First-principles data

| Formula | Space group | Theory | Result |
|---|---|---|---|
| alpha-BeSO4 | - | r²SCAN | bulk modulus B 36 GPa |
| O8 P2 V3 | No. 2 | r2SCAN+U | CBM effective mass 4.90 m0 |